Calculated properties

| Formula | System | Method | Remark | Result |
|---|---|---|---|---|
| TaN/o-Hf0.5Zr0.5O2/TaN stack in short circuit ((001)-oriented Pca2_1 film, Ta-terminated (111) electrodes) | t = 8 cation layers, ordered alloy, B1 TaN strain-matched to the film, abrupt monodomain model, P = 0 for cubic fluorite, 1/2 excess N per outermost cation at the top interface, P pointing from bottom to top | TASK on r2SCAN+rVV10 geometries | the same calculation in HSE06 missed its lab check; an electrode reconstructed; the film became distorted at an interface | electron Schottky barrier height with polarization pointing away from the interface 1.34 eV; Φn (P pointing toward the interface) 1.32 eV; p-type Schottky barrier with polarisation pointing away from the interface 3.98 eV; hole SBH at the interface on the head side of the polarization vector 4.00 eV |
| a shorted capacitor of polar (Pca21) Hf0.5Zr0.5O2 (001) between O-ended RuO2(100) electrodes | 8 cation planes thick, ordered alloy, rutile RuO2 strained to fit the film, abrupt single-domain model, polarization counted from cubic fluorite, with 1/2 O added and 1/2 H added for each outermost cation at its top interface, polarized away from the top interface | HSE06 band edges on the r2SCAN+rVV10 line-up | this method missed its lab check; sensitive to spin; the film became distorted at an interface | electron Schottky barrier height with polarization pointing away from the interface 4.28 eV; Φn (P pointing toward the interface) 2.62 eV; p-type Schottky barrier with polarisation pointing away from the interface 1.48 eV; hole SBH at the interface on the head side of the polarization vector 3.15 eV |
| short-circuited Ru(0001)/ZrO2(111)/Ru(0001) capacitor with a polar Pca2_1 film | 6 cation planes thick, hcp Ru strained to fit the film, abrupt single-domain model, polarization counted from cubic fluorite, with 1 O removed for each outermost cation at its top interface, polarized toward the top interface | HSE06 band edges on the r2SCAN+rVV10 line-up | this method missed its lab check | electron Schottky barrier height with polarization pointing away from the interface 1.93 eV; Φn (P pointing toward the interface) 1.60 eV; p-type Schottky barrier with polarisation pointing away from the interface 3.58 eV; hole SBH at the interface on the head side of the polarization vector 3.90 eV |
| short-circuited Mo(110)/ZrO2(001)/Mo(110) capacitor with a polar Pca2_1 film | 8 cation planes thick, bcc Mo strained to fit the film, abrupt single-domain model, polarization counted from cubic fluorite, with 1/2 N added for each outermost cation at its top interface, polarized toward the top interface | RPBE on r2SCAN+rVV10 geometries | the same calculation in HSE06 missed its lab check | electron Schottky barrier height with polarization pointing away from the interface 1.19 eV; Φn (P pointing toward the interface) 0.73 eV; p-type Schottky barrier with polarisation pointing away from the interface 2.78 eV; hole SBH at the interface on the head side of the polarization vector 3.23 eV |
| a shorted capacitor of polar (Pca21) Hf0.5Zr0.5O2 (001) between Ti-ended TiN(111) electrodes | 8 cation planes thick, ordered alloy, rock-salt TiN strained to fit the film, abrupt single-domain model, polarization counted from cubic fluorite | spin-polarized r2SCAN+rVV10 on geometries relaxed without spin | the same calculation in HSE06 missed its lab check; the film became distorted at an interface | Φn (P pointing toward the interface) 0.39 eV |
| Mo(110)/wz-Al0.67Sc0.33N(0001)/Mo(110) heterostructure under short-circuit conditions | 8 cation planes thick, ordered alloy with zigzag chains of the rarer cation, at +1% biaxial strain, bcc Mo strained to fit the film, abrupt single-domain model | TASK on r2SCAN+rVV10 geometries | the same calculation in HSE06 missed its lab check | electron Schottky barrier height with polarization pointing away from the interface 1.25 eV; Φn (P pointing toward the interface) 1.59 eV; p-type Schottky barrier with polarisation pointing away from the interface 2.51 eV; hole SBH at the interface on the head side of the polarization vector 2.17 eV |
| shorted parallel-plate capacitor made of (0001)-oriented WZ Al0.86Sc0.14N and (111)-oriented, nitrogen-terminated TaN electrodes | ferroelectric: 8 cation layers, single domain, ordering: zigzag minority-cation chains, electrodes: rock-salt TaN strained to the ferroelectric, interfaces: abrupt | PBEsol with a finer k-mesh on r2SCAN+rVV10 geometries | the same calculation in HSE06 missed its lab check; an electrode reconstructed | electron Schottky barrier height with polarization pointing away from the interface 2.07 eV; Φn (P pointing toward the interface) 2.01 eV; p-type Schottky barrier with polarisation pointing away from the interface 1.29 eV; hole SBH at the interface on the head side of the polarization vector 1.35 eV |
| a shorted capacitor of wurtzite Zn0.67Mg0.33O (0001) between N-ended ZrN(111) electrodes | 8 cation planes thick, ordered alloy with zigzag chains of the rarer cation, rock-salt ZrN strained to fit the film, abrupt single-domain model | r2SCAN+rVV10 | the same calculation in HSE06 missed its lab check; an electrode reconstructed; a band edge is near the Fermi level in r2SCAN+rVV10, so carriers may spill into the film | electron Schottky barrier height with polarization pointing away from the interface 0.86 eV; Φn (P pointing toward the interface) 0.23 eV; p-type Schottky barrier with polarisation pointing away from the interface 1.31 eV; hole SBH at the interface on the head side of the polarization vector 1.94 eV |
| a shorted capacitor of polar (Pca21) HfO2 (111) between Ru(0001) electrodes | 6 cation planes thick, hcp Ru strained to fit the film, abrupt single-domain model, polarization counted from cubic fluorite, with 1/2 O added for each outermost cation at its top interface, polarized toward the top interface | LDA on r2SCAN+rVV10 geometries | the same calculation in HSE06 missed its lab check | electron Schottky barrier height with polarization pointing away from the interface 1.85 eV; Φn (P pointing toward the interface) 2.35 eV; p-type Schottky barrier with polarisation pointing away from the interface 2.49 eV; hole SBH at the interface on the head side of the polarization vector 1.99 eV |
| shorted parallel-plate capacitor made of (0001)-oriented WZ Ga0.67Sc0.33N and (111)-oriented, carbon-terminated TiC electrodes | 8 cation layers thick, ordered alloy with zigzag minority-cation chains, rock-salt TiC strained to match the film, single domain | RPBE on r2SCAN+rVV10 geometries | the same calculation in HSE06 missed its lab check; the electrode is strained by up to 6.3%; an electrode reconstructed; an interface reacted | electron Schottky barrier height with polarization pointing away from the interface 1.32 eV; Φn (P pointing toward the interface) 1.46 eV; p-type Schottky barrier with polarisation pointing away from the interface 1.87 eV; hole SBH at the interface on the head side of the polarization vector 1.73 eV |
| short-circuited W(110)/Hf0.5Zr0.5O2(001)/W(110) capacitor with a polar Pca2_1 film | thickness 8 cation planes, ordered alloy, bcc W electrodes strained onto the film, abrupt single-domain, P with respect to cubic fluorite, top interface with its first electrode layer replaced by Ti, P directed away from the top | TASK on r2SCAN+rVV10 geometries | the same calculation in HSE06 missed its lab check | electron Schottky barrier height with polarization pointing away from the interface 1.44 eV; Φn (P pointing toward the interface) 2.41 eV; p-type Schottky barrier with polarisation pointing away from the interface 3.93 eV; hole SBH at the interface on the head side of the polarization vector 2.96 eV |
| a shorted capacitor of tetragonal (P4mm) PbZr0.5Ti0.5O3 (001) between V(001) electrodes | 17 cation planes thick, ending in PbO, ordered alloy, bcc V strained to fit the film, single domain | r2SCAN+rVV10 | the same calculation in HSE06 missed its lab check; the electrode is strained by up to 5.3%; an interface reacted | electron Schottky barrier height with polarization pointing away from the interface 0.95 eV; Φn (P pointing toward the interface) 0.58 eV; p-type Schottky barrier with polarisation pointing away from the interface 1.86 eV; hole SBH at the interface on the head side of the polarization vector 2.23 eV |
| a shorted capacitor of wurtzite AlN (0001) between Pt(111) electrodes | 8 cation planes thick, fcc Pt strained to fit the film, single domain, with 1/3 F added for each outermost cation at its top interface, polarized away from the top interface | TASK on r2SCAN+rVV10 geometries | the same calculation in HSE06 missed its lab check; an interface reacted | electron Schottky barrier height with polarization pointing away from the interface 3.93 eV; Φn (P pointing toward the interface) 4.45 eV; p-type Schottky barrier with polarisation pointing away from the interface 2.09 eV; hole SBH at the interface on the head side of the polarization vector 1.58 eV |
| TiN/o-ZrO2/TiN stack in short circuit ((001)-oriented Pca2_1 film, Ti-terminated (111) electrodes) | NaCl-type TiN strained onto a film of 10 cation planes, sharp-interface monodomain model, polarization relative to the cubic CaF₂-type structure | PBEsol with a finer k-mesh on r2SCAN+rVV10 geometries | the same calculation in HSE06 missed its lab check; a band edge is near the Fermi level in r2SCAN+rVV10, so carriers may spill into the film; electrons in the film probably pin an interface's barrier | electron Schottky barrier height with polarization pointing away from the interface 0.77 eV; Φn (P pointing toward the interface) 0.21 eV; p-type Schottky barrier with polarisation pointing away from the interface 3.10 eV; hole SBH at the interface on the head side of the polarization vector 3.65 eV |
| Pd(111)/wz-Zn0.67Mg0.33O(0001)/Pd(111) heterostructure under short-circuit conditions | MFM stack with abrupt interfaces, single-domain FE of 8 cation layers, lower-fraction cation in ordered zigzag chains, FCC palladium strained to the FE lattice | RPBE on r2SCAN+rVV10 geometries | the same calculation in HSE06 missed its lab check; sensitive to spin | electron Schottky barrier height with polarization pointing away from the interface 0.51 eV; Φn (P pointing toward the interface) 0.69 eV; p-type Schottky barrier with polarisation pointing away from the interface 1.32 eV; hole SBH at the interface on the head side of the polarization vector 1.14 eV |
| shorted parallel-plate capacitor made of (0001)-oriented WZ Al0.67Sc0.33N and (111)-oriented, titanium-terminated TiN electrodes | 8 cation layers, zigzag-chain ordered alloy, rock-salt TiN lattice-matched to the film, abrupt monodomain, interfacial electrode metal plane at the top interface substituted by Nb, polarization directed toward the top interface | TASK on r2SCAN+rVV10 geometries | the same calculation in HSE06 missed its lab check; the electrode is strained by up to 5.6% | electron Schottky barrier height with polarization pointing away from the interface 0.93 eV; Φn (P pointing toward the interface) 1.98 eV; p-type Schottky barrier with polarisation pointing away from the interface 3.09 eV; hole SBH at the interface on the head side of the polarization vector 2.04 eV |